DFT results

Task: estimate the r2SCAN+D3(BJ) result for Ga substituting for Sn (site 4 of 6) in Sn6Ge5Si (P3m1) (1 in 24).
Answer: substitution energy -0.38 eV

Q: What does r²SCAN give for Li substituting for Ag in ScPd2Ag (P4/mmm) (1 in 8)?
A: The lattice parameter a is 4.139 angstrom, the unit-cell edge length c is 3.774 angstrom, the average distance from the dopant site to its 12 nearest neighbors is 2.820 angstrom and the change in cell volume per atom is -0.487 %.